DFT results

Calculations on Si2TeS3 [P21] with r2SCAN+rVV10 yield a ΔH_f of -0.56 eV/atom.

With DFT-PBEsol, we obtain for Al2PmGe2 [P-3m1, #164] a ΔH_f of -0.47 eV/atom.

With DFT-r2SCAN, we obtain for SnCdAg2Te4 [Pc, #7] a ΔH_f of -0.27 eV/atom.

With DFT-r2SCAN, we obtain for HfIr3B [Pm-3m] a ΔH_f of -0.63 eV/atom.

With DFT-r2SCAN, we obtain for Mo7TaK8O24 [Pm-3m, #221] a ΔH_f of -2.31 eV/atom.

With r2SCAN+rVV10, we obtain for CdMg2Te3 [P3m1, #156] a ΔH_f of -0.86 eV/atom.

Calculations on Cu7Bi8AgO8S8 [P-4m2, #115] with r2SCAN+rVV10 yield a ΔH_f of -0.80 eV/atom.

Calculations on GdAu3O6 [Pmmn] with DFT-HSE06 yield a ΔH_f of -0.93 eV/atom.

With DFT-r2SCAN, we obtain for Al2BiYO6 [R3, #146] a ΔH_f of -2.92 eV/atom.

With DFT-r2SCAN, we obtain for CrLi2O3 [C2/m, #12] a ΔH_f of -2.25 eV/atom.

With DFT-HSE06, we obtain for AuPd2Zn4AgO8 [Pmmm, #47] a ΔH_f of -0.88 eV/atom.

With DFT-r2SCAN, we obtain for HfTa2Fe3Sb3 [Imm2] a ΔH_f of -0.22 eV/atom.

Calculations on Ti2Lu2O7 [P21, #4] with r2SCAN+U yield a ΔH_f of -3.64 eV/atom.

With r2SCAN+rVV10, we obtain for AlAuHg2Te4 [I-42m, #121] a ΔH_f of -0.24 eV/atom.

Calculations on GeSbSe3 [R-3, #148] with HSE06+D3 yield a ΔH_f of -0.26 eV/atom.

With DFT-r2SCAN, we obtain for InBa3AsP2 [Cmce, #64] a ΔH_f of -1.15 eV/atom.

Calculations on NbHfBa2O5N [P4mm, #99] with DFT-HSE06 yield a ΔH_f of -2.90 eV/atom.

Calculations on Ti12Bi10O39 [P1, #1] with r2SCANh yield a ΔH_f of -2.47 eV/atom.

With r2SCAN+rVV10, we obtain for Sm12Ni27Sb20 [P-6] a ΔH_f of -0.66 eV/atom.

Calculations on NiLi2GeO4 [P2/c, #13] with DFT-r2SCAN yield a ΔH_f of -1.89 eV/atom.

Calculations on Fe4B6O13 [I-42m, #121] with DFT-HSE06 yield a ΔH_f of -2.24 eV/atom.

Calculations on (HXe)(CN) [R3m, #160] with r2SCAN+rVV10 yield a ΔH_f of 1.15 eV/atom.

Calculations on Sr3SnS4 [Pmm2] with r2SCAN+rVV10 yield a ΔH_f of -1.97 eV/atom.

Calculations on Be4HgI10 [P1, #1] with DFT-r2SCAN yield a ΔH_f of -0.59 eV/atom.